DFT (PBEsol) predicts that the point defect Fe_C in β-SiC (neutral, Fe relaxed off the site, like an interstitial beside a vacancy) (remark: from a small supercell, whose images affect the defect strongly) has a distance from Fe to Si (the 3 nearest Si among the neighbors of Fe and of its starting site) of 2.10 Å, a distance from Fe to C (the 3 nearest C among the neighbors of Fe and of its starting site) of 2.16 Å and a distance from Fe to Si (the 4th nearest Si among the neighbors of Fe and of its starting site) of 3.10 Å.